First-principles data

non-crystalline In-Zn oxide of metal composition In:Zn = 5:1, In atom (bonded to 6 O; 2.95 Å from the defect) at interstitial H (charge -1; as a hydroxyl; nearest metals In at 2.6 Å, In at 2.6 Å, In at 2.7 Å, Zn at 2.9 Å and In at 2.9 Å)
functional: HSE06 on r2SCAN geometries
remark: such values missed their lab check, which had only other elements; a learned potential made the glass; it may ionize in a larger cell; metals trap two of the electrons, and in HSE06 such forms are almost never as stable as charge +1; includes a lasting rearrangement of the glass
quadrupole coupling constant C_Q of ¹¹⁵In: -123 MHz